* RbSc5Te8 in C2/m, neutral Te vacancy (site 2 of 4), 28-atom cell: PBEsol (remark: doubtful: it relaxed to a cell whose proportions differ from the given one's by over 8%) total magnetic moment per cell 1.122 μB, maximum site-projected spin moment 0.101 μB
* Ga₄SeS₃ in P6̄m2, No. 187, Ga-site Si (site 3 of 4), site fraction 1/32: LDA (remark: doubtful: it includes the strain energy of another functional's geometry) substitution energy E_sub 1.5 eV
* A15 Ta₃Sn, Ta-site La, site fraction 1/24: HSE06 mean density of states in a window of roughly ±0.4 eV centred on EF 0.672 states/eV per atom
* Y4PtGa12 in Im-3m, In substituting for Ga (12-fold site), 1 in 24: r2SCAN substitution energy E_sub 0.5 eV
* Ge3Sb2Se3Te3 in P1, neutral Ge vacancy (site 2 of 3), 33-atom cell: PBEsol mean density of states in a window of roughly ±0.4 eV centred on EF 0.270 states/eV per atom
* BaRh₂Sb in R3̄m, No. 166: r2SCAN+rVV10 cell volume per atom 24 Å³ per atom
* CdPSe₂S in C2/m, No. 12, sheet, 1 monolayer: HSE06+D3 me* 0.22 mₑ
* Zn₆S₃Se₂Te in P3m1, No. 156, Zn-site Cu (site 4 of 6), site fraction 1/18: r2SCAN+D3(BJ) (remark: doubtful) total magnetic moment per cell 0.363 μB, maximum site-projected spin moment 0.141 μB
* HCoOCl in P63mc, (11-20) surface, 4.9 Å film: HISS maximum site-projected spin moment 2.627 μB
* Pd₉AuSn₂ in P4/mmm, No. 123, neutral Pd vacancy (site 1 of 4), 24 atoms per supercell, pure elements as reference: PET-MAD-S 1.6 (machine-learned potential) formation energy 1.3 eV
* V₂Sn₂S₃Se₅ in Cm, No. 8, sheet, number of layers: 2: r2SCAN+D3(BJ) magnetization M 0.2 μB/atom
* SrAu6Si in R-3m: r2SCAN+SOC ΔHf -0.3 eV per atom
* Ge5Si9C2 in Pm, neutral Si vacancy (site 8 of 9), 32-atom cell: HSE06 calculated gap between the highest occupied and lowest unoccupied levels 0.000 eV
* Sn2TiPtS4Te4 in Cm: PET-MAD-S 1.6 (machine-learned potential) G_Hill 15.00 GPa, E_VRH 39.43 GPa, highest phonon frequency at q = 0 for the cell used in the calculation 337.7 1/cm, formation energy referenced to the Imm2 phases of SnPtS₂Te₂ and SnTiS₂Te₂ 4.965 meV atom⁻¹, VRH Poisson's ratio 0.314, polycrystalline longitudinal sound velocity 3.077 km s⁻¹
* SrPbSe2 in P4/mmm, (110) surface, 18.4 Å film: HISS+SOC calculated min. direct gap 0.985 eV
* L21 MnRh₂Al (110), 4.2 Å thick film: PBEsol (remark: doubtful) spin polarisation near the Fermi level 37.16 %
* ZrTiSnS₆ in R3, No. 146: PET-OMat-S (machine-learned potential) (remark: doubtful: it includes the strain energy of another functional's geometry) ΔHf -1.0 eV per atom
* Sc2Pd2Ga in Immm, (100) surface, 6.4 Å film: AM05 (remark: doubtful: it includes the strain energy of another functional's geometry) specific surface energy 1.6 J/m2
* Zn₃TeSe₂ in I2₁2₁2₁, No. 24: PBEsol energy at which optical absorption first reaches 10 per micrometre 2.379 eV, R(589 nm) 36.36 %, 589 nm refractive index 4.016, imaginary part of the refractive index at 589 nm 0.282, 193 nm refractive index 1.419, imaginary part of the refractive index at 193 nm 2.366
* CaZnIn₄ in Cmcm, No. 63: r2SCAN ΔHf -0.3 eV per atom
* RePtFe2 in C2/m: PBEsol (remark: not the ground state) mean density of states in a window of roughly ±0.4 eV centred on EF 1.130 states/eV per atom, spin polarisation near the Fermi level 5.61 %, maximum site-projected spin moment 0.934 μB, formation energy referenced to the Pmma phases of ReFe and PtFe 85.19 meV atom⁻¹
* D019 Ti₃In in P6₃/mmc, No. 194, Ti-site Na, site fraction 1/18: HSE06 mean density of states in a window of roughly ±0.4 eV centred on EF 0.713 states/eV per atom
* La₅Al₂Sn in I4/mcm, No. 140, neutral La vacancy (14-fold site), 32 atoms per supercell, pure elements as reference: r2SCAN formation energy 1.9 eV
* A15 V₃Pd, Pd-site Ti, site fraction 1/8: vdW-DF3-opt2 substitution energy E_sub 0.2 eV